Compound; Case; Method; Remark; Defect formation energy at charge +1, measured from the H-passivated configuration of the site [eV]; Defect formation energy at charge 0, measured from the H-passivated configuration of the site [eV]; Defect formation energy at charge -1, measured from the H-passivated configuration of the site [eV]
Ge3≡Ge• center near the Ge(001)/nitrided GeO₂ interface; 0.9 Å into the Ge from interface 2, Fermi level at the VBM of Ge, against H2 molecules; HISS; "one site in one model; not checked against measurements"; 0.98; 0.73; 1.05